Computed values

We ran r2SCAN+rVV10 on antipolar orthorhombic Pbca ZrO₂ with a cerium cation fraction of 12.5% (coherent with the (001) plane of the polar phase at 0% biaxial strain, in its own most stable orientation, one SQS supercell (Zr₂₈Ce₄O₆₄)) and found that its mean Bader charge on Ce atoms is 2.41 e, its mean Bader charge on Zr atoms is 2.69 e and its mean Bader charge on O atoms is -1.33 e.